First-principles data

compound & system & functional & remark & result \\
\hline
a-In-Zn-O (cation ratio In:Zn = 1:3) & Zn atom (bonded to 4 O; to 5 O without the defect; 3.01 Å from the defect) at interstitial H (charge -1; as H on metal; nearest metals Zn at 1.7 Å, Zn at 1.7 Å, In at 2.6 Å, Zn at 2.8 Å and Zn at 3.0 Å) & r2SCAN meta-GGA & such values missed their lab check; a learned potential made the glass; usually not the lowest form at this charge; includes a lasting rearrangement of the glass & C_Q (e²qQ/h) of ⁶⁷Zn 30.5 MHz; EFG tensor asymmetry 0.17 \\
amorphous InGaZnO4 of low density (5.53 g/cm³) & Zn atom (bonded to 4 O at 1.91 to 2.03 Å), defect-free, quenched sample 3 & LAK on r²SCAN geometries & such values missed their lab check; a learned potential made the glass & C_Q (e²qQ/h) of ⁶⁷Zn -23.2 MHz \\